DFT results

RPBE//rev-vdW-DF2 predicts that SiH$_{4}$* dissociation into SiH$_{3}$* and H* on Si-terminated Mo$_{3}$Si(110) with 7.4 preadsorbed Br atoms per nm² (1.35 nm² cell) (remark: the layer rearranges into a higher form than its reference, and a lower one may exist; an adsorbed state may be short-lived) has an activation barrier for the back reaction starting from separately adsorbed products of 0.28 eV. optB88-vdW//rev-vdW-DF2 gives CH$_{3}$OH(ads) → CH$_{2}$OH(ads) + H(ads) on Mo(321) at a CO precoverage of 9.0 nm⁻² (1.11 nm² cell) (remark: the same calculation in rev-vdW-DF2 missed its lab check on clean surfaces' barriers; the layer rearranges into a higher form than its reference, and a lower one may exist; the layer has a lower arrangement that the search missed; the search may have missed a lower arrangement of the layer) an activation barrier for the back reaction starting from separately adsorbed products of 1.08 eV. optB88-vdW//rev-vdW-DF2 gives the Si$_{3}$H$_{8}$* → SiH$_{3}$SiHSiH$_{3}$* + H* step on a NiSi(111) slab with Ni/Si termination and 1.3 iPr-amd per nm² already adsorbed (1.54 nm² cell, iPr-amd: N,N'-diisopropylacetamidinate) (remark: the same calculation in rev-vdW-DF2 missed its lab check on clean surfaces' barriers; an adsorbed state may be short-lived; a lower path, on which other bonds change too, may exist) an activation barrier for the back reaction starting from separately adsorbed products of 1.66 eV. r2SCAN+rVV10//rev-vdW-DF2 gives the reaction SiH3Cl* → SiH3* + Cl* on Ni-terminated δ-Ni2Si(100) (axes b < a < c) precovered with 5.7 Cl per nm² (1.05 nm² cell) (remark: the same calculation in rev-vdW-DF2 missed its lab check on clean surfaces' barriers; the barrier may be too high, as the path starts above the reactants' lowest state) an activation barrier for the back reaction starting from separately adsorbed products of 0.57 eV, a TS energy vs. gas-phase reactant of -1.31 eV and a TS energy shift, covered minus clean surface, gas-referenced of 0.19 eV.